DFT-r2SCAN run on orthorhombic intermetallic Sc₅TiIn₆ (Immm) finished: net magnetic moment μ = 0.00 μ_B/atom
DFT-r2SCAN run on tetragonal barium cerium zinc sulfide (BaCe₂ZnS₅) (I4/mcm) finished: net magnetic moment μ = 0.22 μ_B/atom
DFT-r2SCAN run on C15 EuRh₂ finished: net magnetic moment μ = 2.08 μ_B/atom
DFT-r2SCAN run on monoclinic YTcO₄Br (C2/m) finished: net magnetic moment μ = 0.00 μ_B/atom